We ran r2SCAN meta-GGA on Au₉Sn (C2/m) and found that its ΔHf is 0.00 eV atom⁻¹.
When Rb₂SrSe₂O₈ (R3̄m) is calculated with DFT (PBEsol), the ΔHf is -1.62 eV atom⁻¹.
When ordered Hf₁.₇₅Ti₁.₂₅N₄ (Pm) is calculated with DFT (PBEsol), the ΔHf is -1.61 eV atom⁻¹.
We ran DFT-LDA on a two-dimensional crystal of GeSbSe (C2/m) (1 layer) (remark: doubtful: it includes the strain energy of another functional's geometry) and found that its ΔHf is 0.08 eV atom⁻¹.
When Sb₂As₂Te₃ (Pm) is calculated with optB88-vdW (remark: doubtful: it includes the strain energy of another functional's geometry), the ΔHf is -0.02 eV atom⁻¹.
We ran DFT-LDA on SnTiNb₂S₈ (Cm) (remark: doubtful: it includes the strain energy of another functional's geometry) and found that its ΔHf is -1.16 eV atom⁻¹.
When NbFe₂In (Fm3̄m) is calculated with DFT (PBEsol), the ΔHf is -0.04 eV atom⁻¹.
When HfSbTe₄ (C2/m) is calculated with HSE06+D3(BJ) (remark: doubtful: it includes the strain energy of another functional's geometry), the ΔHf is -0.46 eV atom⁻¹.